compound & space group & functional & electron effective mass [m_0] \\
\hline
scheelite-type YAsO4 & I41/a & r2SCAN+rVV10 & 0.50 \\